DFT results

With our DFT code (r2SCAN), we obtain for ZnO, doped with 10^16 cm⁻³ Li, grown at 1300 °C with anion share 1 a Fermi level at 300 K of 0.196 eV, an acceptor level of 0.234 eV, a log10 of the solubility per cm³ of 21.21 and a supersaturation of -2.30 eV.

Calculations on GaN (dopant: Mg, doping density: 10^17/cm³, growth: 1050 °C at anion share 1) with our DFT code (r2SCAN) yield a Fermi level at 300 K of 0.211 eV.

With our DFT code (r2SCAN), we obtain for a solid solution of 4 mol% GaN in AlN, Mg-doped at a level of 10^16.1 cm⁻³, grown under hydrogen (10^0 bar, 1100 °C, anion share 1) and thermally annealed at 600 °C (remark: hydrogen from H2 or its compound with the anion, whichever gives it the lower chemical potential) a Fermi level at 300 K of 0.277 eV and an acceptor level of 0.305 eV.

With VASP (PBEsol), we obtain for GeO2 with 5% SnO2, doped with 10^18.3 cm⁻³ Ga, grown at 700 °C with anion share 0 a Fermi level at 300 K of 0.187 eV, an acceptor level of 0.114 eV, a log10 of the compensating charge per cm³ of 17.99, a log10 of the solubility per cm³ of 16.47 and a supersaturation of 0.354 eV.

Calculations on a solid solution of 40 mol% GeO<sub>2</sub> in SnO<sub>2</sub>, Ga-doped at a level of 10^15.8 cm⁻³, grown under hydrogen (10^0 bar, 1000 °C, anion share 0.9) and thermally annealed at 1000 °C with VASP (PBEsol with hybrid band edges) (remark: hydrogen from H2 or its compound with the anion, whichever gives it the lower chemical potential) yield a Fermi level at 300 K of 0.848 eV, a log10 of the solubility per cm³ of 18.21 and a supersaturation of -1.16 eV.

Calculations on GeO<sub>2</sub> (dopant: N, doping density: 10^18/cm³, growth: 1100 °C at anion share 0.3) with our DFT code (r2SCAN) yield a Fermi level at 300 K of 1.20 eV, a log10 of the compensating charge per cm³ of 14.67, a log10 of the solubility per cm³ of 15.82 and a supersaturation of 0.612 eV.

Calculations on AlN grown in a hydrogen ambient (10^0 bar, 1250 °C, anion share 1) with Mg at a doping level of 10^16.2 cm⁻³ and given a post-growth anneal at 1250 °C with our DFT code (r2SCAN) (remark: hydrogen from H2 or its compound with the anion, whichever gives it the lower chemical potential) yield a Fermi level at 300 K of 0.275 eV, an acceptor level of 0.309 eV and a supersaturation of -1.63 eV.

Calculations on SnO2, doped with 10^16 cm⁻³ Al, grown at 1300 °C with anion share 1 with our DFT code (r2SCAN) yield a Fermi level at 300 K of 0.233 eV, an acceptor level of 0.200 eV, a log10 of the solubility per cm³ of 19.24 and a supersaturation of -1.21 eV.

Calculations on GaN (dopant: Zn, doping density: 10^18/cm³, growth: 1050 °C at anion share 0) with our DFT code (r2SCAN) yield a Fermi level at 300 K of 0.220 eV.

With VASP (PBEsol with hybrid band edges), we obtain for a solid solution of 45 mol% SnO<sub>2</sub> in GeO<sub>2</sub>, Ga-doped at a level of 10^18.3 cm⁻³, grown under hydrogen (10^0 bar, 1000 °C, anion share 0.9) and thermally annealed at 1000 °C (remark: hydrogen from H2 or its compound with the anion, whichever gives it the lower chemical potential) a Fermi level at 300 K of 0.776 eV, a log10 of the compensating charge per cm³ of 18, a log10 of the solubility per cm³ of 18.26 and a supersaturation of 0.0191 eV.

With our DFT code (r2SCAN), we obtain for 15% GeO<sub>2</sub>-alloyed SnO<sub>2</sub> (dopant: Al at 10^15.4/cm³, T<sub>growth</sub>: 600 °C, anion share: 1, hydrogen pressure during growth: 10^0 bar) (remark: hydrogen from H2 or its compound with the anion, whichever gives it the lower chemical potential) a Fermi level at 300 K of 0.259 eV, a log10 of the solubility per cm³ of 16.77 and a supersaturation of -0.409 eV.

With our DFT code (r2SCAN), we obtain for a solid solution of 5 mol% GaN in AlN, Mg-doped at a level of 10^15.6 cm⁻³, after growth at 1100 °C with anion share 1 a Fermi level at 300 K of 0.294 eV and an acceptor level of 0.304 eV.